DFT results

orthorhombic C3Hf2Ta (space group No. 71) was studied in PBE, where its mean distance from Hf to its 6 nearest neighbours equals 2.302 Å.
Within PBEsol, the neutral oxygen vacancy (next to 1 Ga and 3 In) in trigonal Ga2InO6Sc (space group No. 164) (30-atom simulation cell) is found to have a mean outward shift of the defect site's first shell of neighbours of -0.038 Å and a largest shift of a host atom of 0.188 Å.
The (010) surface of orthorhombic ordered W0.5Mo0.5Si2 (space group No. 65) (film 11.7 angstroms in thickness) was studied in PBEsol, where its work function equals 4.50 eV.
Phosphorus at the oxygen position (site 3 of 3) in brownmillerite-type In2O5Sr2 (x_P = 5%) was studied in PBEsol, where its lattice constant a equals 15.42 Å, its lattice constant b equals 6.308 Å, its lattice constant c equals 5.850 Å, its mean distance from the doped site to its 2 nearest neighbours equals 2.488 Å and its change in volume per atom equals 2.886 %.
Within SevenNet-l3i5 (machine-learned potential), tetragonal Co16MoNbTi6 (space group No. 121) is found to have a bulk modulus of 197 GPa.
The (11-20) surface of rhombohedral FePtSi4 (space group No. 166) (film 7.6 angstroms in thickness) was studied in LDA (remark: doubtful), where its work function equals 5.04 eV.
The (010) surface of monoclinic AgGaSeTe (space group No. 9) (film 4.3 angstroms in thickness) was studied in PBEsol, where its electron affinity equals 3.76 eV.
A neutral lithium antisite on the silver site in trigonal Ag2Li (space group No. 164) (lithium-rich, 27 atoms/cell) was studied in MACE-MPA-0 (machine-learned potential), where its defect formation energy equals -0.47 eV.
A neutral H vacancy in Sr2H2ClBr (space group P4mm) (24-atom cell, from the pure elements) was studied in PBEsol, where its defect formation energy equals 1.42 eV.
Within PBE, aluminum at the nickel position in rhombohedral NiPd (space group No. 166) (x_Al = 6.25%) (remark: doubtful) is found to have a net spin moment of the cell of 14.4 μB.
Within rev-vdW-DF2, antimony at the selenium position (next to 3 Mo) in trigonal MoNbS2Se2 (space group No. 156) (1/8 substitution) (remark: doubtful: it includes the strain energy of another functional's geometry) is found to have a substitution energy of 1.92 eV.
A sheet of Zr3S4Se2 (space group C2/m) (1 layer) was studied in LDA, where its electron affinity equals 5.49 eV.
Cs substituting for Ba in Ba2SrZr3O9 (space group P-3m1) (1 in 4) was studied in PBE, where its lattice constant a equals 5.986 Å, its lattice constant c equals 7.307 Å, its mean distance from the doped site to its 12 nearest neighbours equals 3.048 Å and its change in volume per atom equals 0.877 %.
Within LDA+SOC, monoclinic ordered MoS1.5Se0.5 (space group No. 6) is found to have a computed smallest direct gap of 1.400 eV.
Within vdW-DF, monoclinic ordered Li2ZnSi0.5Ge0.5O4 (space group No. 6) is found to have a volume of 11.3 Å³/atom.
Within PBEsol, Ge substituting for Si in FeSi-type RuSi (space group P213) (1 in 16) is found to have a substitution energy of 0.87 eV.